First-principles data

crystal  symmetry  theory  remark  result
CdAs<sub>2</sub>(100) (I4<sub>1</sub>22)/Y<sub>2</sub>SiO<sub>5</sub>(11-1) (C2/c)  -  r²SCAN+rVV10 with HSE06 band edges  -  valence band discontinuity ΔE<sub>v</sub> (positive if higher in the film) 3.37 eV; conduction band discontinuity ΔE<sub>c</sub> (positive if higher in the film) -2.28 eV
GdPt2Si2  P4/nmm  r²SCAN  the magnetic order is undecided  net magnetization 0.00 Bohr magnetons per atom